unsupported (101) nanosheet comprising 8 cationic layers of orthorhombic Pca21-Hf<sub>0.5</sub>Zr<sub>0.5</sub>O<sub>2</sub>, [001] polar axis, Hf and Zr on alternating atomic planes, adsorption of 1 H<sub>2</sub>O per face plus transfer of 1 H⁺ from the positive to the negative face in each 37 Å² cell / r2SCAN+rVV10 (remark: not checked against measurements) / mid-film polar off-centering as a proportion of bulk, measured along the bulk off-centering direction 112 % / size of the in-plane polar shift between the cation and anion sublattices in the middle of the film 0.228 angstrom / surface-normal component of the polar displacement at mid-thickness (cations vs. anions, toward the positive face) 0.229 angstrom
a free-standing (110) film of 8 cation layers cut from polar orthorhombic (Pca21) HfO2, polar axis c, with 1 × (3 O replaced by 2 N) on each face per 36 Å² cell / r2SCAN+rVV10 (remark: not checked against measurements) / mid-film polar off-centering as a proportion of bulk, measured along the bulk off-centering direction 91 % / size of the in-plane polar shift between the cation and anion sublattices in the middle of the film 0.262 angstrom / mid-film cation–anion polar displacement (out-of-plane magnitude) 0.000 angstrom